Calculated properties

Compound & Space group & Theory & Bulk modulus B [GPa] \\
\hline
LiCuO2 & #88 & r2SCAN+U & 97 \\
SrCu2O3 & #65 & r2SCAN+U & 108 \\